HSE06 run on SrPdP (space group P2_13) finished: calculated band gap = 0.0 eV
r2SCAN run on Sr4Te3Se5 (space group P1) (remark: doubtful) finished: electron effective mass = 0.18 electron masses
HSE06 run on (100)-oriented CaNiAgGe surface (space group P4/nmm), 5.9 Å film finished: calculated band gap = 0.0 eV
r2SCAN run on Hf2FeCo6 (space group C2/m) finished: volume = 13 Å³ per atom
OFR2 run on Hf2TiNi (space group P4/mmm), Nb_Hf center, 1 in 16 (remark: doubtful: it includes the strain energy of another functional's geometry) finished: substitution energy = 0.4 eV
HSE06 run on Ga7PAs6 (space group Cm), neutral Vac_Ga center (site 6 of 7), 42-atom cell, from the pure elements (remark: doubtful: it includes the strain energy of another functional's geometry) finished: formation energy = 4.3 eV
HSE06 run on (101)-oriented LaCr2P2 surface (space group I4/mmm), 10.7 Å film finished: magnetic moment = 1.2 μB per atom
PBEsol+DMFT run on (100)-oriented YNi4Sb2 surface (space group P4_2/mnm), 11.1 Å film finished: calculated band gap = 0.0 eV
HSE06 run on (11-20)-oriented Au2In2SnBi surface (space group R3m), 9.3 Å film (remark: doubtful: it includes the strain energy of another functional's geometry) finished: surface energy = 0.6 J/m²
PBEsol run on Ta2NbCN2 (space group Cm), W_Ta center (site 2 of 4), 1 in 12 finished: substitution energy = 0.5 eV
r2SCAN run on (0001)-oriented RbMo3Se3 surface (space group P6_3/m), 6.7 Å film finished: mean distance to the nearest neighbour = 2.675 Å, distance between the film's outermost nuclei = 4.585 Å, shortest distance between two atoms = 2.447 Å
SOGGA run on (11-20)-oriented La3GeS2 surface (space group P-3m1), 4.2 Å film (remark: doubtful: it includes the strain energy of another functional's geometry) finished: surface energy = 1.0 J/m²
r2SCAN+rVV10 run on (110)-oriented PtNi2CuAl4 surface (space group P4mm), 6.2 Å film (remark: doubtful) finished: density of states within about 0.2 eV of the Fermi level = 0.456 states/eV per atom
r2SCAN+D3(BJ) run on SrAgGe3 (space group I4mm) (remark: doubtful: it includes the strain energy of another functional's geometry) finished: formation energy = -0.3 eV per atom
PBEsol run on Sc2SbTe (space group P4/mmm), Se_Te center, 1 in 8 finished: density of states within about 0.4 eV of the Fermi level = 0.463 states/eV per atom
HSE06 run on Ti3InN2 (space group P63/mmc), neutral H interstitial, 48-atom cell finished: density of states within about 0.4 eV of the Fermi level = 0.398 states/eV per atom
HSE06 run on GaAl3PSb3 (space group Amm2) finished: calculated widest gap near the Fermi level = 0.915 eV, calculated gap between filled and empty levels = 0.915 eV
r2SCAN run on AgTl2CrCl6 (space group C2/m) finished: hole mass (harmonic mean over directions) = 1.607 m_e, largest spin moment on one atom = 2.942 μB
HSE06 run on Zr2MnRh, slab cut parallel to the (110) plane, about 11 Å thick finished: calculated band gap = 0.0 eV
LDA run on RbO2F2 (space group C2/m), (100) surface, 13.3 Å film finished: density of states within about 0.2 eV of the Fermi level = 0.245 states/eV per atom
HSE06 run on TaWO4 (space group Pmn2_1) (remark: doubtful: it includes the strain energy of another functional's geometry) finished: formation energy = -2.2 eV per atom
LDA+U run on Rb2NiH4, slab cut parallel to the (100) plane, about 9 Å thick (on the ordered crystal's own axes) finished: ionization energy = 4.7 eV
PET-MAD-S 1.6 (machine-learned potential) run on CaRuB (space group P4/nmm) finished: bulk modulus = 48 GPa
r2SCAN run on Hf2Zr2VSe10 (space group C2/m) finished: density of states within about 0.4 eV of the Fermi level = 0.264 states/eV per atom, spin polarisation near the Fermi level = 52.36 %, largest spin moment on one atom = 1.475 μB